Computed values

BaVP2O8 (C2/m, monoclinic), element: Li; derived from the filling of voids (a learned potential's choice of filling); capacity on filling it with Li 70 mAh/g